Computed values

Crystal & Space group & Functional & Remark & ΔH$_{mix}$ relative to ScSe (Fm-3m) and ScTe (Fm-3m) [meV/atom] \\
\hline
Sc2TeSe & P4/mmm & DFT-LDA & doubtful: it includes the strain energy of another functional's geometry & 64.18 \\
Sc4Te3Se & Pm-3m & rMS-RPBEl & doubtful: the cell and its end members may not have kept one structure & 39.86 \\